Calculations on Hf(0001) on a LiF(110) substrate with r2SCAN+rVV10 yield an interface spacing of 2.39 angstrom. Calculations on Li2S(110) (Fm-3m)/CsPbBr3(010) (Pnma) with r2SCAN+rVV10 with HSE06 band edges yield a barrier height for holes going from Li2S to CsPbBr3 of -0.712 eV and a barrier height for electrons going from CsPbBr3 to Li2S of 1.95 eV. Calculations on In0.4375Ga0.5625As/AlAs0.75Sb0.25 on In0.375Ga0.625As(001) with HSE06 + spin-orbit coupling yield a barrier height for electrons going from In0.4375Ga0.5625As to AlAs0.75Sb0.25 of 0.636 eV, a barrier height for holes going from In0.4375Ga0.5625As to AlAs0.75Sb0.25 of 0.232 eV, a calculated Eg(In0.4375Ga0.5625As) of 0.723 eV and a calculated Eg(AlAs0.75Sb0.25) of 1.59 eV. With r2SCAN+rVV10, we obtain for CaO2(001) (I4/mmm) covered by Ti5Se4(110) (I4/m) (remark: this method failed a lab check: work of separation) an ideal work of separation of 5.22 J m⁻². Calculations on CdTe(100) (F-43m) covered by NaI(100) (Fm-3m), coincidence cell 2 with r2SCAN+rVV10 yield an ideal work of separation of 0.402 J m⁻², a minimum interfacial distance of 3.14 angstrom and a dipole-induced potential shift at the interface of -0.827 eV. Calculations on a bilayer with MoTeS on top of PtS2 with r2SCAN+rVV10 with HSE06 band edges yield a barrier height for electrons going from PtS2 to MoTeS of -0.447 eV. Calculations on Fm-3m VN(100) on Fm-3m SrO(100) with r2SCAN+rVV10 yield a minimum interfacial distance of 1.81 angstrom and a dipole-induced potential shift at the interface of 1.77 eV. Calculations on the ScSi/AlGaAs2(110) metal-semiconductor junction with DFT-r2SCAN yield an interface energy E_int of 0.229 J m⁻². With r2SCAN+rVV10, we obtain for GaSb(100) (F-43m) covered by TiN(100) (Fm-3m) (remark: this method failed a lab check: work of separation) an ideal work of separation of 1.09 J m⁻². With r2SCAN+rVV10 with HSE06 band edges, we obtain for LaSeF(10-12) (P6_3/mmc)/SiC(110) (F-43m) a barrier height for holes going from LaSeF to SiC of -0.253 eV and a barrier height for electrons going from SiC to LaSeF of -0.0294 eV. With r2SCAN+rVV10, we obtain for I41/amd TiO2(101) on F-43m GaN(110) an ideal work of separation of 0.827 J m⁻², a minimum interfacial distance of 1.92 angstrom and a dipole-induced potential shift at the interface of 0.105 eV. With r2SCAN with HSE06 band edges, we obtain for Sc on BeTe(110) (remark: this method failed a lab check: a barrier's change between two contacts on one III–V crystal; this method failed a lab check: a barrier's change between two nitrides or other such compounds on Si or Ge) a Schottky barrier Φn of 1.17 eV and a Schottky barrier Φp of 1.24 eV. Calculations on the TiC/GaP(110) metal-semiconductor junction with r2SCAN with HSE06 band edges (remark: this method failed a lab check: a barrier's change between two contacts on one III–V crystal; this method failed a lab check: a barrier's change between two nitrides or other such compounds on Si or Ge) yield a Schottky barrier Φn of 0.918 eV and a Schottky barrier Φp of 1.32 eV. Calculations on NdOBr(001) (P4/nmm) covered by MgO(100) (Fm-3m) with r2SCAN+rVV10 yield an ideal work of separation of 0.291 J m⁻², a minimum interfacial distance of 3.13 angstrom and a dipole-induced potential shift at the interface of 0.174 eV. Calculations on Hf2Ta4N3 in P4_2/mnm with DFT-r2SCAN yield a net spin moment of 0.0 Bohr magnetons per atom. Calculations on RbTmS2(0001) (R-3m) covered by Mo3Te4(01-12) (R-3) with r2SCAN+rVV10 (remark: this method failed a lab check: work of separation) yield an ideal work of separation of 0.331 J m⁻².